strained cells' stresses (r2SCAN) gives CaAg$_{2}$Te$_{2}$ [P$\bar{3}$m1, #164] a longitudinal modulus, as AMSET was given it of 67 GPa.
G0W0@r2SCAN gives K$_{2}$MgGeTe$_{4}$ [I$\bar{4}$2m, #121] a calculated band gap by G0W0 to which the spectrum is moved of 1.87 eV and a calculated band gap by G0W0 of 1.87 eV.
DFT-HSE06 predicts that Ra$_{2}$Ge [Pnma, #62] has a volume of 43 Å³/atom.
r2SCAN+DMFT at 600 K with no U on the anions and a fixed double counting gives Nd$_{2}$CoN$_{3}$ [Immm, #71] (double counting: fixed, bands: r2scan, kelvin: 600) a resistivity's change with a tenth of the assumed scattering rate of 55 %.
r2SCAN+rVV10, harmonic gives Cs2Sb3Te6 [C2/m] a lowest optical phonon at Γ (negative if imaginary) by r2SCAN of 36 cm⁻¹, a highest phonon at Γ without the LO shift by r2SCAN of 179 cm⁻¹, a lowest phonon among the waves that double the cell (negative if imaginary) by r2SCAN of 15 cm⁻¹, a most imaginary phonon (negative, or 0 if there is none) by r2SCAN of 0 cm⁻¹, a top of the phonon spectrum by r2SCAN of 186 cm⁻¹ and a mean phonon frequency by r2SCAN of 81 cm⁻¹.
r2SCAN+U gives α-CuGaO$_{2}$ a share of the heat-carrying phonons' scattering that is by four-phonon collisions at 300 K by the Boltzmann equation in r2SCAN+U of 15.1 %.
r2SCAN+rVV10 gives Ca$_{3}$Pt$_{2}$Bi$_{3}$ [Cmcm, #63] a volume of 26 Å³/atom.
r2SCAN+rVV10 gives CsErTe2 [P63/mmc] a density of 6.05 g/cm³ and an energy above competing phases of -83 meV/atom.